First-principles data

| Crystal | Case | Functional | Remark | Energy relative to the wurtzite-type (B4) structure [meV per formula unit] |
|---|---|---|---|---|
| layered hexagonal (held flat) Al0.83Sc0.17N with Lu on 16.7% of the cation sites | stress-free, one quasi-random Al32Sc8Lu8N48 cell | r2SCAN+rVV10 | not checked against measurements | 126.0 |
| Mg-doped rocksalt Al$_{0.75}$Sc$_{0.25}$N with 6.25% cation substitution and charge-compensating vacancies on 2.08% of the nitrogen sites | no applied stress, one SQS realization with cell contents Al$_{33}$Sc$_{12}$Mg$_{3}$N$_{47}$ | LDA | the same calculation in r2SCAN+rVV10 missed its lab check | 10.0 |
| zinc-blende-type AlN alloyed with Li and Ti at cation fractions of 4.17% and 8.33%, respectively | no applied stress, one SQS realization with cell contents Al$_{42}$Ti$_{4}$Li$_{2}$N$_{48}$ | r2SCAN | not checked against measurements | 83.0 |
| GaN with 16.7% cation-site Sc doping in the layered-hexagonal (h-BN-type) phase, layers held planar | no applied stress, one SQS realization with cell contents Ga$_{40}$Sc$_{8}$N$_{48}$ | HSE06 on r2SCAN+rVV10 geometries | not checked against measurements | 342.0 |
| zinc-blende-type GaN alloyed with Ca and Ta at cation fractions of 33.3% and 16.7%, respectively | no applied stress, one SQS realization with cell contents Ga$_{24}$Ca$_{16}$Ta$_{8}$N$_{48}$ | r2SCAN | not checked against measurements | 50.3 |
| zinc blende AlN with Mg on 2.08% of the cation sites and O on 2.08% of the anion sites | stress-free, one quasi-random Al47MgN47O cell | PBEsol | not checked against measurements | 46.2 |
| B1-phase AlN with Zr occupying 6.25% of the cation sites and 2.08% of the cation sites vacant for charge compensation | no applied stress, one SQS realization with cell contents Al$_{44}$Zr$_{3}$N$_{48}$ | HSE06 on r2SCAN+rVV10 geometries | the same calculation in r2SCAN+rVV10 missed its lab check | 239.8 |
| Ge-doped zinc-blende Al$_{0.67}$Sc$_{0.33}$N (6.25% of cation sites) with 2.08% compensating cation vacancies | no applied stress, one SQS realization with cell contents Al$_{28}$Sc$_{16}$Ge$_{3}$N$_{48}$ | HSE06 on r2SCAN+rVV10 geometries | not checked against measurements | 104.7 |
| layered hexagonal Al$_{0.75}$Sc$_{0.25}$N, held flat, with Zr substituted on 12.5% of cation sites and 4.17% of cation sites left vacant for charge compensation | no applied stress, one SQS realization with cell contents Al$_{28}$Sc$_{12}$Zr$_{6}$N$_{48}$ | r2SCAN | not checked against measurements | 77.1 |
| zinc blende GaN doped with 8.33% B on the cation sites | no applied stress, one SQS realization with cell contents Ga$_{44}$B$_{4}$N$_{48}$ | HSE06 on r2SCAN+rVV10 geometries | not checked against measurements | 16.1 |
| zinc blende ZnO with Cd on 33.3% of the cation sites | stress-free, one quasi-random Zn32Cd16O48 cell | LDA | not checked against measurements | 12.0 |
| zinc-blende-type GaN alloyed with Ca and Ti at cation fractions of 25% and 25%, respectively | no applied stress, one SQS realization with cell contents Ga$_{24}$Ca$_{12}$Ti$_{12}$N$_{48}$ | r2SCAN+rVV10 | not checked against measurements | 115.0 |
| layered hexagonal GaN alloyed with Sr and Ti (8.33% and 8.33% of the cation sublattice, respectively), flat layers imposed | no applied stress, one SQS realization with cell contents Ga$_{40}$Sr$_{4}$Ti$_{4}$N$_{48}$ | LDA | not checked against measurements | 376.2 |
| zinc blende AlN doped with 25% Lu on the cation sites | no applied stress, one SQS realization with cell contents Al$_{36}$Lu$_{12}$N$_{48}$ | r2SCAN | not checked against measurements | 105.0 |
| zinc-blende-type GaN alloyed with Zn and Ti at cation fractions of 4.17% and 4.17%, respectively | no applied stress, one SQS realization with cell contents Ga$_{44}$Zn$_{2}$Ti$_{2}$N$_{48}$ | r2SCAN+rVV10 | not checked against measurements | 21.9 |
| zinc-blende-type GaN alloyed with Zn and Ta at cation fractions of 8.33% and 4.17%, respectively | no applied stress, one SQS realization with cell contents Ga$_{42}$Zn$_{4}$Ta$_{2}$N$_{48}$ | PBEsol | not checked against measurements | 43.5 |
| GaN with 33.3% cation-site Er doping in the layered-hexagonal (h-BN-type) phase, layers held planar | no applied stress, one SQS realization with cell contents Ga$_{32}$Er$_{16}$N$_{48}$ | r2SCAN+rVV10 | not checked against measurements | 250.3 |
| layered hexagonal GaN alloyed with Ca and Ti (8.33% and 8.33% of the cation sublattice, respectively), flat layers imposed | no applied stress, one SQS realization with cell contents Ga$_{40}$Ca$_{4}$Ti$_{4}$N$_{48}$ | LDA | not checked against measurements | 333.7 |
| oxygen-substituted layered hexagonal Al$_{0.83}$Sc$_{0.17}$N, held flat, with O on 6.25% of anion sites and charge-compensating vacancies on 2.08% of cation sites | no applied stress, one SQS realization with cell contents Al$_{39}$Sc$_{8}$N$_{45}$O$_{3}$ | HSE06 on r2SCAN+rVV10 geometries | not checked against measurements | 133.6 |
| B-substituted AlN in the rocksalt structure (B cation-site fraction 6.25%) | no applied stress, one SQS realization with cell contents Al$_{45}$B$_{3}$N$_{48}$ | r2SCAN | the same calculation in r2SCAN+rVV10 missed its lab check | 392.9 |
| B1-phase Al$_{0.75}$Sc$_{0.25}$N with Ca occupying 2.08% and Zr occupying 2.08% of cation sites | no applied stress, one SQS realization with cell contents Al$_{34}$Sc$_{12}$ZrCaN$_{48}$ | PBEsol | the same calculation in r2SCAN+rVV10 missed its lab check | 83.2 |
| layered hexagonal GaN alloyed with Zn and Ti (16.7% and 16.7% of the cation sublattice, respectively), flat layers imposed | no applied stress, one SQS realization with cell contents Ga$_{32}$Zn$_{8}$Ti$_{8}$N$_{48}$ | PBEsol | not checked against measurements | 286.7 |
| layered hexagonal Al$_{0.75}$Sc$_{0.25}$N, held flat, with Ge substituted on 18.8% of cation sites and 6.25% of cation sites left vacant for charge compensation | no applied stress, one SQS realization with cell contents Al$_{24}$Sc$_{12}$Ge$_{9}$N$_{48}$ | r2SCAN | not checked against measurements | 166.9 |
| layered hexagonal (held flat) Al0.83Sc0.17N with Y on 4.17% of the cation sites | stress-free, one quasi-random Al38Sc8Y2N48 cell | HSE06 on r2SCAN+rVV10 geometries | not checked against measurements | 155.6 |
| ZnO with 50% cation-site Mg doping in the layered-hexagonal (h-BN-type) phase, layers held planar | no applied stress, one SQS realization with cell contents Zn$_{24}$Mg$_{24}$O$_{48}$ | LDA | not checked against measurements | 9.2 |
| Y-substituted Ga$_{0.75}$Sc$_{0.25}$N in the rocksalt structure (Y cation-site fraction 4.17%) | no applied stress, one SQS realization with cell contents Ga$_{34}$Sc$_{12}$Y$_{2}$N$_{48}$ | r2SCAN | the same calculation in r2SCAN+rVV10 missed its lab check | 497.9 |
| AlN with 20.8% cation-site B doping in the layered-hexagonal (h-BN-type) phase, layers held planar | no applied stress, one SQS realization with cell contents Al$_{38}$B$_{10}$N$_{48}$ | r2SCAN | not checked against measurements | 319.8 |
| B:AlN (layered hexagonal, held planar, 25 cat.% B, full dopant columns along [0001]) | supercell of Al$_{36}$B$_{12}$N$_{48}$, σ$_{ij}$ = 0 for all components | HSE06 on r2SCAN+rVV10 geometries | not checked against measurements | 474.0 |
| rock salt ZnO with Na on 4.17% of the cation sites and Sc on 4.17% of the cation sites | stress-free, one quasi-random Zn44Na2Sc2O48 cell | LDA | the same calculation in r2SCAN+rVV10 missed its lab check | 150.4 |
| layered hexagonal AlN alloyed with Zn and Ta (8.33% and 4.17% of the cation sublattice, respectively), flat layers imposed | no applied stress, one SQS realization with cell contents Al$_{42}$Zn$_{4}$Ta$_{2}$N$_{48}$ | r2SCAN+rVV10 | not checked against measurements | 209.5 |
| rock salt GaN with Yb on 8.33% of the cation sites | stress-free, one quasi-random Ga44Yb4N48 cell | LDA | the same calculation in r2SCAN+rVV10 missed its lab check | 725.1 |
| ZnO with 33.3% cation-site Sr doping in the layered-hexagonal (h-BN-type) phase, layers held planar | no applied stress, one SQS realization with cell contents Zn$_{32}$Sr$_{16}$O$_{48}$ | r2SCAN+rVV10 | not checked against measurements | 120.2 |